Computed values

r2SCAN meta-GGA run on orthorhombic BaSn2Te3 (#26), neutral V_Ba defect, 24-atom cell, from the pure elements finished: E_form = 4.73 eV
HISS run on tetragonal Ti4Pt4GeSi3 (#121) finished: theoretical max. energy gap near EF = 1.900 eV, theoretical HOMO-LUMO energy gap ΔEHL = 1.900 eV
DFT-LDA run on CuAl2-type Ta2Ni (I4/mcm), Pt substituting for Ni, 1 in 8 finished: N(E) within ~0.4 eV of EF = 0.914 states/eV per atom
HSE06 hybrid DFT run on monoclinic RbAuZnS2 (#12), Br_S defect, 1 in 12 (remark: doubtful: it includes the strain energy of another functional's geometry) finished: ΔE_sub = 1.32 eV